Calculated properties

compound, symmetry, case, functional, remark, highest-frequency Γ mode without LO–TO splitting [cm-1]
intermetallic TiWNiAl, No. 216, -, PET-OMat-S (machine-learned potential), without LO-TO splitting, 299
Ru3As7P5, P1, -, PBEsol, without LO-TO splitting, 424
Sc₃Sb₂Se, No. 71, -2.4% uniaxial strain along [100], r²SCAN, without LO-TO splitting, 245
K2PF5, I4mm, -, SevenNet-l3i5 (machine-learned potential), without LO-TO splitting, 798